Crystal	Symmetry	Method	Formation energy [eV per atom]
NaCd2GaSe4	No. 82	PBEsol	-0.66